Calculated properties

## AgCuSb (F-43m, No. 216), -1.5% (001) biaxial strain
BEEF-vdW results
density of states within about 0.2 eV of the Fermi level: 0.366 states/eV per atom
mean Fermi velocity: 9.208 10⁵ m/s
energy relative to the unstrained cell: 1.729 meV/atom
mean in-plane stress, positive in tension: -0.975 GPa

## ordered Mo0.25W0.75 (Immm, No. 71), +2% (010) biaxial strain
SCAN+rVV10 results
density of states within about 0.2 eV of the Fermi level: 0.451 states/eV per atom
mean Fermi velocity: 7.672 10⁵ m/s
energy relative to the unstrained cell: 18.03 meV/atom
mean in-plane stress, positive in tension: 9.783 GPa

## ZrAuAg2 (Pmm2, No. 25)
WC results
density of states within about 0.2 eV of the Fermi level: 0.622 states/eV per atom
mean Fermi velocity: 4.501 10⁵ m/s

## Ti2V2N3 (C2/m, No. 12)
PBEsol results
remark: doubtful: the average over energy may be far from the value at the Fermi level itself, and can even change the other way
density of states within about 0.2 eV of the Fermi level: 0.515 states/eV per atom

## scandium monosulfide (P-6m2, No. 187), lattice fixed to that of ScSe
HSE06 results
density of states within about 0.2 eV of the Fermi level: 1.213 states/eV per atom
mean Fermi velocity: 2.621 10⁵ m/s

## TaNiCuAl (F-43m, No. 216), lattice fixed to that of TaIrCuAl
r2SCAN results
density of states within about 0.2 eV of the Fermi level: 0.461 states/eV per atom
mean Fermi velocity: 4.547 10⁵ m/s
largest spin moment on one atom: 0.000 μB

## Ti3Mo2 (R-3m)
r2SCAN results
density of states within about 0.2 eV of the Fermi level: 1.175 states/eV per atom
Drude plasma energy (mean over directions): 3.963 eV
Drude plasma energy (in the basal plane): 3.543 eV
Drude plasma energy (along c): 4.691 eV
resistivity times mean free path, ρλ (mean over directions): 9.687 10⁻¹⁶ Ω m²
resistivity times mean free path, ρλ (in the basal plane): 11.05 10⁻¹⁶ Ω m²

## LaRu (Pm-3m, No. 221)
HSEsol+SOC results
density of states within about 0.2 eV of the Fermi level: 0.532 states/eV per atom
shear modulus (Hill average): 33.25 GPa
Young's modulus (Hill average): 90.35 GPa
elastic constant C11: 172.7 GPa
elastic constant C12: 73.56 GPa
elastic constant C44: 25.33 GPa

## ZrNbSb (I4/mmm), +2% biaxial strain in the (100) plane, other dimensions held
HSE06 results
density of states within about 0.2 eV of the Fermi level: 0.481 states/eV per atom
energy relative to the unstrained cell: 15.32 meV/atom
mean in-plane stress, positive in tension: 5.627 GPa

## VNi2Al3 (P4/mmm, No. 123)
HSE03+SOC results
density of states within about 0.2 eV of the Fermi level: 0.333 states/eV per atom

## Heusler MnCo2Si (Fm-3m)
r²SCAN+SOC results
density of states within about 0.2 eV of the Fermi level: 0.279 states/eV per atom
largest spin moment on one atom: 3.172 μB
largest orbital moment on one atom, in size: 0.020 μB
measured: ordered moment = 3.57 μB (Heusler, for Mn)

## Mg3ZrRh4 (P4/mmm)
r2SCAN results
density of states within about 0.2 eV of the Fermi level: 0.356 states/eV per atom

## MgZr4InC2 (P-6m2, No. 187)
PBEsol results
density of states within about 0.2 eV of the Fermi level: 0.607 states/eV per atom

## MgTiCu4In2 (P4/mmm, No. 123)
SCAN results
density of states within about 0.2 eV of the Fermi level: 0.315 states/eV per atom

## ordered Hf0.5Zr1.5Pd (P4mm, No. 99), at 4 GPa
LDA results
density of states within about 0.2 eV of the Fermi level: 0.642 states/eV per atom

## TaNi2P2 (P-3m1)
r2SCAN results
density of states within about 0.2 eV of the Fermi level: 0.515 states/eV per atom
Drude plasma energy (mean over directions): 5.034 eV
Drude plasma energy (in the basal plane): 4.740 eV
Drude plasma energy (along c): 5.575 eV
resistivity times mean free path, ρλ (mean over directions): 10.17 10⁻¹⁶ Ω m²
resistivity times mean free path, ρλ (in the basal plane): 11.22 10⁻¹⁶ Ω m²